Calculated properties

theta-Al2O3, nitrogen substitutional on oxygen next to a vacant oxygen site (N_O–Va_O), charge 0, spin 1/2, on the O site with 3 Al at a mean 1.83 Å and the O site with 4 Al at a mean 1.93 Å, about Cs symmetry, nucleus: O with 3 Al at 1.75 to 1.87 Å, 3.41 Å from the atom with the most spin, mean of 2 alike by DD-PBE0 on HSE06 geometries (remark: this charge is never the stable one) → a_iso(¹⁷O) -8.52 MHz, ¹⁷O anisotropic hfi parameter (A∥ − a)/2 -2.00 MHz, ¹⁷O NQCC 4.00 MHz, Voronoi spin population of the atom 0.018 electrons
monoclinic ZrO2, aluminum substitutional on zirconium next to an aluminum substitutional on zirconium (Al_Zr–Al_Zr), charge -1, spin 1/2, about C1 symmetry, nucleus: O with 1 Al at 1.84 Å and 2 Zr at 2.19 to 2.23 Å, 2.4 Å from the atom with the most spin by PBEsol on HSE06 geometries (remark: this charge is never the stable one) → a_iso(¹⁷O) -30.7 MHz, ¹⁷O anisotropic hfi parameter (A∥ − a)/2 -37.9 MHz, ¹⁷O NQCC -2.76 MHz, Voronoi spin population of the atom 0.243 electrons
rock-salt MgO, aluminum substitutional on magnesium next to a scandium substitutional on magnesium (Al_Mg–Sc_Mg), charge +1, spin 1/2, about C2v symmetry, nucleus: O with 1 Al at 1.96 Å and 5 Mg at 2.10 to 2.23 Å, 4.62 Å from the atom with the most spin, mean of 2 alike by DFT-HSE06 → a_iso(¹⁷O) -6.22 MHz, ¹⁷O anisotropic hfi parameter (A∥ − a)/2 -0.24 MHz, ¹⁷O NQCC -1.61 MHz, quadrupole asymmetry parameter 0.21, Voronoi spin population of the atom 0.002 electrons, integrated s spin density inside the atomic PAW sphere 0.001 electrons
cubic In2O3, palladium substitutional on indium (Pd_In), charge 0, spin 1/2, on the In site with 6 O at a mean 2.18 Å, about Ci symmetry, nucleus: O with 3 In at 2.11 to 2.18 Å and 1 Pd at 2.27 Å, 2.27 Å from the atom with the most spin, mean of 2 alike by DD-PBE0 on HSE06 geometries → a_iso(¹⁷O) -75.9 MHz, ¹⁷O anisotropic hfi parameter (A∥ − a)/2 -21.7 MHz, ¹⁷O NQCC 1.51 MHz, Voronoi spin population of the atom 0.136 electrons
hexagonal La2O3 (P-3m1), hafnium substitutional on lanthanum next to a vacant lanthanum site (Hf_La–Va_La), charge +1, spin 1/2, about C1 symmetry, nucleus: O with 1 O at 1.33 Å and 2 La at 2.63 to 2.79 Å, part of the defect and with the most spin by r²SCAN on HSE06 geometries (remark: a lower, rearranged state exists; in a test radical the isotropic part was over 25% off the all-electron value) → a_iso(¹⁷O) -68.2 MHz, ¹⁷O anisotropic hfi parameter (A∥ − a)/2 -91.8 MHz
monoclinic HfO2 (P21/c), S on O's site next to interstitial Cu, charge +2, spin 1/2, on the O site with 3 Hf at a mean 2.08 Å, about C1 symmetry, nucleus: O with 1 Cu at 1.91 Å and 3 Hf at 2.16 to 2.20 Å, 1.91 Å from the atom with the most spin by DFT-HSE06 → a_iso(¹⁷O) -47.6 MHz, ¹⁷O anisotropic hfi parameter (A∥ − a)/2 -19.0 MHz, ¹⁷O NQCC -3.31 MHz, quadrupole asymmetry parameter 0.78, Voronoi spin population of the atom 0.107 electrons, integrated s spin density inside the atomic PAW sphere 0.006 electrons
ordered Hf0.5Zr0.5O2 (Pc), carbon substitutional on oxygen next to a nitrogen substitutional on oxygen (C_O–N_O), polar orthorhombic phase, Hf and Zr in alternate (001) planes, charge 0, spin 1/2, on the O site with 2 Hf and 2 Zr at a mean 2.19 Å and the O site with 2 Hf and 2 Zr at a mean 2.19 Å, about C1 symmetry, nucleus: O with 2 Zr at 2.03 to 2.18 Å and 1 Hf at 2.10 Å, 2.73 Å from the atom with the most spin by DD-PBE0 on HSE06 geometries → a_iso(¹⁷O) -8.42 MHz, ¹⁷O anisotropic hfi parameter (A∥ − a)/2 -4.07 MHz, ¹⁷O NQCC 1.47 MHz, Voronoi spin population of the atom 0.030 electrons
rutile (TiO2), aluminum substitutional on titanium next to an interstitial hydrogen atom (Al_Ti–H_i), charge -1, spin 1/2, about C1 symmetry, nucleus: O with 3 Ti at 1.87 to 2.03 Å, 2.03 Å from the atom with the most spin, the lower in isotropic coupling's size of 2 such by DFT-HSE06 → a_iso(¹⁷O) 5.77 MHz, ¹⁷O anisotropic hfi parameter (A∥ − a)/2 -2.68 MHz, Voronoi spin population of the atom 0.015 electrons, integrated s spin density inside the atomic PAW sphere -0.001 electrons, site-projected net spin of p character (PAW sphere) -0.007 electrons
alpha-quartz SiO2 (P3_221), technetium substitutional on silicon (Tc_Si), charge 0, spin 1/2, about C2 symmetry, nucleus: O with 2 Si at 1.61 Å, 3.95 Å from the atom with the most spin, mean of 2 alike by r²SCAN on HSE06 geometries (remark: the ground state is unsure; in a test radical the isotropic part was over 25% off the all-electron value) → a_iso(¹⁷O) -0.66 MHz, ¹⁷O anisotropic hfi parameter (A∥ − a)/2 -0.41 MHz
ZrSiO4 (I41/amd), F on O's site next to P on Si's site, charge +1, spin 1/2, about Cs symmetry, nucleus: O with 1 P at 1.54 Å and 2 Zr at 2.22 to 2.41 Å, 1.54 Å from the atom with the most spin, mean of 2 alike by DD-PBE0 on HSE06 geometries (remark: this charge is never the stable one) → a_iso(¹⁷O) -36.4 MHz, ¹⁷O anisotropic hfi parameter (A∥ − a)/2 -16.0 MHz, ¹⁷O NQCC -5.28 MHz, Voronoi spin population of the atom 0.088 electrons
cubic Y2O3 (Ia-3), vacant oxygen site next to a vacant yttrium site (Va_O–Va_Y), charge 0, spin 1/2, on the Y site with 6 O at a mean 2.28 Å, about C1 symmetry, nucleus: O with 3 Y at 2.12 to 2.22 Å, 3.28 Å from the atom with the most spin by r²SCAN on HSE06 geometries (remark: this charge is never the stable one; in a test radical the isotropic part was over 25% off the all-electron value) → a_iso(¹⁷O) -5.71 MHz, ¹⁷O anisotropic hfi parameter (A∥ − a)/2 -6.44 MHz
tetragonal SrTiO3 (I4/mcm), silver substitutional on titanium (Ag_Ti), charge 0, spin 1/2, about C1 symmetry, nucleus: O with 1 Ti at 1.96 Å, 1 Ag at 1.99 Å and 3 Sr at 2.62 to 2.82 Å, 1.99 Å from the atom with the most spin by DD-PBE0 on HSE06 geometries (remark: this charge is never the stable one; some of the distortion may be the host's own) → a_iso(¹⁷O) -14.5 MHz, ¹⁷O anisotropic hfi parameter (A∥ − a)/2 -6.00 MHz, ¹⁷O NQCC -7.76 MHz, Voronoi spin population of the atom 0.032 electrons
hafnon (HfSiO4), silicon antisite on the hafnium site next to a silicon antisite on the hafnium site (Si_Hf–Si_Hf), charge +3, spin 3/2, about C1 symmetry, nucleus: O with 1 Si at 1.64 Å and 2 Hf at 2.15 to 2.22 Å, 4.43 Å from the atom with the most spin by PBEsol on HSE06 geometries → a_iso(¹⁷O) -2.56 MHz, ¹⁷O anisotropic hfi parameter (A∥ − a)/2 -4.39 MHz, ¹⁷O NQCC -2.19 MHz, Voronoi spin population of the atom 0.081 electrons
argutite (GeO2), scandium substitutional on germanium (Sc_Ge), charge 0, spin 1/2, about Cs symmetry, nucleus: O with 2 Ge at 1.82 to 1.84 Å and 1 Sc at 2.02 Å, 2.86 Å from the atom with the most spin, mean of 2 alike by PBEsol on HSE06 geometries → a_iso(¹⁷O) -1.67 MHz, ¹⁷O anisotropic hfi parameter (A∥ − a)/2 -4.01 MHz, Voronoi spin population of the atom 0.024 electrons
zincite (ZnO), silver substitutional on zinc next to a silicon substitutional on zinc (Ag_Zn–Si_Zn), charge +2, spin 1/2, about C1 symmetry, nucleus: O with 3 Zn at 1.95 to 2.00 Å and 1 Ag at 2.13 Å, 2.13 Å from the atom with the most spin by DFT-HSE06 → a_iso(¹⁷O) -51.1 MHz, ¹⁷O anisotropic hfi parameter (A∥ − a)/2 -40.6 MHz, ¹⁷O NQCC -4.34 MHz, quadrupole asymmetry parameter 0.10, Voronoi spin population of the atom 0.243 electrons, integrated s spin density inside the atomic PAW sphere 0.008 electrons
beta-Ga2O3 (C2/m), Li on Ga's site, charge +1, spin 3/2, on the Ga site with 4 O at a mean 1.84 Å, about Cs symmetry, nucleus: O with 1 Li at 1.93 Å and 2 Ga at 2.03 Å, with the most spin by DD-PBE0 on HSE06 geometries (remark: the ground state is unsure) → a_iso(¹⁷O) -16.9 MHz, ¹⁷O anisotropic hfi parameter (A∥ − a)/2 -45.0 MHz, ¹⁷O NQCC -14.9 MHz, Voronoi spin population of the atom 0.934 electrons